OBO adsorbed on Mo(321) was studied in rev-vdW-DF2, where its minimum bond length from adsorbed-species oxygen to surface molybdenum equals 2.16 Å, its minimum bond length from adsorbed-species boron to surface molybdenum equals 2.26 Å and its maximum O–B bond distance in the adsorbate equals 1.40 Å.